Calculations on VTi2CN2 (C2/m) (-1% biaxial strain parallel to (100)) with DFT-PBEsol yield a maximum first-shell bond length around titanium of 2.108 angstrom and an ε_zz (z normal to the (100) plane) of 0.661 %.
Calculations on TiSi (Cmmm) (+2% biaxial strain parallel to (001)) with DFT-PBE yield a maximum first-shell bond length around titanium of 2.842 angstrom and an ε_zz (z normal to the (001) plane) of -1.564 %.
Calculations on NbTi2N3 (C2/m) (-2% biaxial strain parallel to (001)) with DFT-PBEsol yield a maximum first-shell bond length around titanium of 2.126 angstrom and an ε_zz (z normal to the (001) plane) of 1.818 %.
With DFT-r2SCAN, we obtain for PdPtTi2Si2 (Pmn2_1) (uniaxial strain ∥ [001]: -2.4%) a maximum first-shell bond length around titanium of 3.370 angstrom and an average strain perpendicular to the loading direction of 0.764 %.
Calculations on ZrTi2CrC4 (C2/m) (-0.5% biaxial strain in the (001) plane) with DFT-PBEsol yield a maximum first-shell bond length around titanium of 2.221 angstrom and an ε_zz (z normal to the (001) plane) of 0.301 %.
Calculations on Bi3TiHfCu (Pmm2) with DFT-PBEsol yield a maximum first-shell bond length around titanium of 3.026 angstrom.
Calculations on HfWTi2O8 (Pm) (-0.5% biaxial strain in the (001) plane) with DFT-PBEsol yield a maximum first-shell bond length around titanium of 2.038 angstrom and an ε_zz (z normal to the (001) plane) of 0.661 %.
Calculations on FeB-type TiB with DFT-PBE yield a maximum first-shell bond length around titanium of 2.557 angstrom.